Task: estimate the LDA result for Ag1 Cu2 Pd1 [P4/mmm] (remark: doubtful).
Answer: mean Fermi velocity 7.797 10⁵ m/s

Q: What does HSE12s give for Cu2InGa [P4/mmm] (remark: doubtful)?
A: The mean Fermi velocity is 10.54 10⁵ m/s.

Task: estimate the AM05 result for Au1 Cu1 Zr2 [P4/mmm].
Answer: mean Fermi velocity 2.417 10⁵ m/s

Task: estimate the PBEsol result for Ca1 Ga1 Lu1 Si1 [Amm2] (remark: doubtful).
Answer: mean Fermi velocity 3.109 10⁵ m/s

Q: What does LDA give for RuPt3 [Pmmm] (on the lattice of RuIr3) (remark: doubtful)?
A: The mean Fermi velocity is 3.793 10⁵ m/s.

Q: What does rMS-RPBEl give for TaNbPd2 [P4/mmm] (remark: doubtful)?
A: The mean Fermi velocity is 4.807 10⁵ m/s.

Q: What does r²SCAN give for Ca1 Cu2 Sn1 [R-3m] (remark: doubtful)?
A: The mean Fermi velocity is 8.308 10⁵ m/s.

Q: What does rev-vdW-DF2 give for Pd2 Sr1 Zr1 [P4/mmm] ((001) biaxial strain, ε_∥ = -1.5%, ε_⊥ = 0) (remark: doubtful)?
A: The mean Fermi velocity is 4.049 10⁵ m/s.

Task: estimate the PBEsol result for MgZr3 [I4/mmm] (+0.75% biaxial strain in the (001) plane).
Answer: mean Fermi velocity 2.565 10⁵ m/s, energy relative to the unstrained cell 1.072 meV/atom and mean in-plane stress, positive in tension 1.089 GPa

Q: What does r2SCAN+rVV10 give for Ir1 Ru1 Sc1 Zr1 [F-43m] (remark: doubtful)?
A: The mean Fermi velocity is 3.734 10⁵ m/s.

Task: estimate the LDA result for Ga1 La2 Se1 [R-3m] (remark: doubtful).
Answer: mean Fermi velocity 3.639 10⁵ m/s

Task: estimate the LDA result for Au2 Cu1 Ta1 [P4mm] (remark: doubtful).
Answer: mean Fermi velocity 4.836 10⁵ m/s